{"compound": "amorphous form of Ga2O3", "system": "Ga atom (bonded to 5 O; 3.53 Å from the defect) at an O vacancy (charge +2; the missing O was bonded to 3 Ga; nearest metals Ga at 2.4 Å, Ga at 2.4 Å, Ga at 3.0 Å, Ga at 3.2 Å and Ga at 3.5 Å)", "method": "LAK on r2SCAN geometries", "remark": "such values missed their lab check; a learned potential made the glass; includes a lasting rearrangement of the glass", "⁷¹Ga quadrupole coupling C_Q (eQV_zz/h) [MHz]": -21.1}
{"compound": "amorphous In-Ga-Zn oxide (In:Ga:Zn = 1:1:4)", "system": "Ga atom (bonded to 4 O; 2.67 Å from the defect) at interstitial H (charge +1; as a hydroxyl; nearest metals Zn at 2.5 Å, In at 2.6 Å, Ga at 2.7 Å, In at 2.8 Å and Zn at 2.9 Å)", "method": "LAK on r2SCAN geometries", "remark": "such values missed their lab check; a learned potential made the glass", "⁷¹Ga quadrupole coupling C_Q (eQV_zz/h) [MHz]": -19.4}
{"compound": "amorphous InGaZnO4", "system": "Ga atom (bonded to 4 O; 2.05 Å from the defect) at an O vacancy (charge +2; the missing O was bonded to 2 In, 1 Ga and 1 Zn; nearest metals Ga at 2.1 Å, In at 2.4 Å, Zn at 2.6 Å, In at 2.8 Å and Zn at 3.2 Å)", "method": "HSE06 on r2SCAN geometries", "remark": "such values missed their lab check; a learned potential made the glass; includes a lasting rearrangement of the glass", "⁷¹Ga quadrupole coupling C_Q (eQV_zz/h) [MHz]": 19.6}
{"compound": "amorphous In-Ga oxide (In:Ga = 1:2)", "system": "Ga atom (bonded to 6 O; 3.82 Å from the defect) at an O vacancy holding one H (charge +1; as H on metal; the missing O was bonded to 2 In and 1 Ga; nearest metals Ga at 1.9 Å, In at 2.2 Å, In at 2.4 Å, Ga at 3.0 Å and Ga at 3.4 Å)", "method": "r2SCAN", "remark": "such values missed their lab check; a learned potential made the glass", "⁷¹Ga quadrupole coupling C_Q (eQV_zz/h) [MHz]": -21.6, "asymmetry parameter of the nuclear quadrupole interaction": 0.39}
{"compound": "amorphous 2:2:1 indium-gallium-zinc oxide", "system": "Ga atom (bonded to 4 O; 3.80 Å from the defect) at interstitial H (charge +1; as a hydroxyl; nearest metals In at 2.6 Å, In at 2.8 Å, In at 2.9 Å, In at 3.0 Å and Ga at 3.1 Å)", "method": "r2SCAN", "remark": "such values missed their lab check; a learned potential made the glass", "⁷¹Ga quadrupole coupling C_Q (eQV_zz/h) [MHz]": 19.0, "asymmetry parameter of the nuclear quadrupole interaction": 0.44}
{"compound": "amorphous In-Ga-Zn oxide (In:Ga:Zn = 1:3:6)", "system": "Ga atom (bonded to 4 O; 2.91 Å from the defect) at interstitial H (charge +1; as a hydroxyl; nearest metals Ga at 2.3 Å, Zn at 2.5 Å, In at 2.6 Å, In at 2.9 Å and Ga at 2.9 Å)", "method": "LAK on r2SCAN geometries", "remark": "such values missed their lab check; a learned potential made the glass", "⁷¹Ga quadrupole coupling C_Q (eQV_zz/h) [MHz]": -21.9}
{"compound": "amorphous Ga-Zn-O with Ga:Zn = 1:5", "system": "Ga atom (bonded to 5 O; 3.84 Å from the defect) at interstitial H (charge -1; as a hydroxyl; nearest metals Zn at 2.2 Å, Ga at 2.3 Å, Zn at 2.5 Å, Zn at 2.6 Å and Zn at 2.7 Å)", "method": "r2SCAN", "remark": "such values missed their lab check; a learned potential made the glass; metals trap two of the electrons, and in HSE06 such forms are almost never as stable as charge +1; includes a lasting rearrangement of the glass", "⁷¹Ga quadrupole coupling C_Q (eQV_zz/h) [MHz]": 5.5, "asymmetry parameter of the nuclear quadrupole interaction": 0.85}
{"compound": "amorphous 1:4:1 indium-gallium-zinc oxide", "system": "Ga atom (bonded to 4 O at 1.83 to 1.89 Å), defect-free quenched configuration #1", "method": "HSE06 on r2SCAN geometries", "remark": "such values missed their lab check; a learned potential made the glass", "⁷¹Ga quadrupole coupling C_Q (eQV_zz/h) [MHz]": -21.2}
{"compound": "amorphous In-Ga-O with In:Ga = 1:5", "system": "Ga atom (bonded to 4 O; to 5 O without the defect; 3.66 Å from the defect) at an O vacancy (charge 0; the missing O was bonded to 1 In and 3 Ga; nearest metals Ga at 1.3 Å, In at 2.2 Å, Ga at 2.4 Å, Ga at 3.0 Å and In at 3.5 Å)", "method": "HSE06 on r2SCAN geometries", "remark": "such values missed their lab check; a learned potential made the glass", "⁷¹Ga quadrupole coupling C_Q (eQV_zz/h) [MHz]": -27.0}
{"compound": "amorphous 1:3:2 indium-gallium-zinc oxide", "system": "Ga atom (bonded to 4 O; 3.46 Å from the defect) at interstitial H (charge +1; as a hydroxyl; nearest metals Ga at 2.4 Å, Ga at 2.5 Å, Ga at 2.5 Å, Ga at 2.7 Å and In at 3.2 Å)", "method": "LAK on r2SCAN geometries", "remark": "such values missed their lab check; a learned potential made the glass", "⁷¹Ga quadrupole coupling C_Q (eQV_zz/h) [MHz]": 15.0}
{"compound": "amorphous In-Ga-O with In:Ga = 3:1", "system": "Ga atom (bonded to 6 O; to 5 O without the defect; 2.63 Å from the defect) at interstitial H (charge -1; as a hydroxyl; nearest metals In at 2.6 Å, Ga at 2.6 Å, In at 2.8 Å, In at 2.8 Å and In at 3.1 Å)", "method": "r2SCAN", "remark": "such values missed their lab check; a learned potential made the glass; it may ionize in a larger cell; metals trap two of the electrons, and in HSE06 such forms are almost never as stable as charge +1; includes a lasting rearrangement of the glass", "⁷¹Ga quadrupole coupling C_Q (eQV_zz/h) [MHz]": 12.7, "asymmetry parameter of the nuclear quadrupole interaction": 0.19}
{"compound": "amorphous 4:1:1 indium-gallium-zinc oxide", "system": "Ga atom (bonded to 4 O; to 5 O without the defect; 1.70 Å from the defect) at an O vacancy (charge 0; the missing O was bonded to 2 In and 2 Ga; nearest metals Ga at 1.5 Å, Ga at 1.7 Å, In at 2.3 Å, In at 2.4 Å and Ga at 3.4 Å)", "method": "LAK on r2SCAN geometries", "remark": "such values missed their lab check; a learned potential made the glass; the structure isn't a minimum in HSE06", "⁷¹Ga quadrupole coupling C_Q (eQV_zz/h) [MHz]": 13.8}
{"compound": "amorphous 2:1:1 indium-gallium-zinc oxide", "system": "Ga atom (bonded to 4 O at 1.82 to 1.88 Å), defect-free quenched configuration #4", "method": "LAK on r2SCAN geometries", "remark": "such values missed their lab check; a learned potential made the glass", "⁷¹Ga quadrupole coupling C_Q (eQV_zz/h) [MHz]": 5.8}
{"compound": "amorphous Ga-Zn oxide (Ga:Zn = 5:1)", "system": "Ga atom (bonded to 4 O; 3.83 Å from the defect) at an O vacancy holding one H (charge +1; as H on metal; the missing O was bonded to 2 Ga and 1 Zn; nearest metals Ga at 1.9 Å, Ga at 2.0 Å, Ga at 3.2 Å, Ga at 3.3 Å and Zn at 3.5 Å)", "method": "LAK on r2SCAN geometries", "remark": "such values missed their lab check; a learned potential made the glass", "⁷¹Ga quadrupole coupling C_Q (eQV_zz/h) [MHz]": 19.4}
{"compound": "amorphous In-Ga-Zn oxide (In:Ga:Zn = 2:1:2)", "system": "Ga atom (bonded to 4 O; 3.82 Å from the defect) at interstitial H (charge -1; as a hydroxyl; nearest metals Zn at 2.6 Å, In at 2.7 Å, In at 2.7 Å, Zn at 2.9 Å and In at 2.9 Å)", "method": "HSE06 on r2SCAN geometries", "remark": "such values missed their lab check; a learned potential made the glass; it may ionize in a larger cell; metals trap two of the electrons, and in HSE06 such forms are almost never as stable as charge +1", "⁷¹Ga quadrupole coupling C_Q (eQV_zz/h) [MHz]": -17.3}
{"compound": "amorphous In-Ga-O with In:Ga = 2:1", "system": "Ga atom (bonded to 4 O; to 5 O without the defect; 3.57 Å from the defect) at interstitial H (charge +1; as a hydroxyl; nearest metals In at 2.6 Å, In at 2.6 Å, In at 2.9 Å, In at 3.2 Å and Ga at 3.4 Å)", "method": "LAK on r2SCAN geometries", "remark": "such values missed their lab check; a learned potential made the glass", "⁷¹Ga quadrupole coupling C_Q (eQV_zz/h) [MHz]": 24.1}